Computed values

Q: What does r2SCAN+rVV10 give for Al2 B6 Zn1 (P6/mmm)?
A: The volume is 8.6 Å³ per atom.